Computed values

| Crystal | System | Theory | Remark | Result |
|---|---|---|---|---|
| interstitial H near the interface of orthorhombic Hf0.5Zr0.5O2(100) on amorphous SiO2 | 6.2 Å into the orthorhombic Hf0.5Zr0.5O2 from interface 2, bonded to 1 O at charge +1, bonded to 1 Hf + 1 Zr at charge -1 | HISS | one site in one model; its depth differs with its charge; the same calculation in HSE06 missed its lab check | E_t − E_V (+1/-1, o-Hf0.5Zr0.5O2) 4.56 eV |
| amorphous In-Ga oxide (In:Ga = 1:2) | Ga atom (with a share of the trapped electrons; neighbours O at 1.88, 1.88 and 1.93 Å; nearest metal Ga at 2.78 Å; 1.5 Å from the defect) at an O vacancy (charge 0; the missing O was bonded to 2 In and 2 Ga; nearest metals Ga at 1.5 Å, In at 1.8 Å, In at 2.2 Å, Ga at 2.5 Å and Ga at 3.7 Å) | LAK ΔSCF on r2SCAN geometries | not checked against measurements; a learned potential made the glass | Ga 2p XPS binding energy shift vs. the mean over Ga atoms in the defect-free film -0.17 eV |
| adsorbate-free Al(111) surface | ordered monolayer of the thiol C18H38S (R-SH → RS* + ½ H2, R = octadecyl), coverage 3.63 molecules nm⁻², 1 per surface cell | optB88-vdW on rev-vdW-DF2 geometries | not checked against measurements; noisy by about 0.05 eV | WF of the uncoated surface 4.23 eV |
| fluorinated monoclinic HfO2(-111) with a surface F density of 18.3 × 10¹⁴ cm⁻² | surface Hf atom (bonded to 3 O and 4 F, and to O of the adsorbate; 2.1 Å below the adsorbate-free surface's top heavy atom) beside intact adsorbed CF3COOH, adsorption density 0.76 nm⁻² | r2SCAN ΔSCF on r2SCAN+rVV10 geometries | its lab check passed, but had no case like this; the surface is metastable, as it has a lower form; its calibration, in a metal, may not carry over; a bond of the surface opens; less sure for a transition metal in a compound | Hf 4f7/2 core ionization energy (relative to the vacuum level of the surface with no adsorbate, calibrated using one experimental peak) 24.88 eV |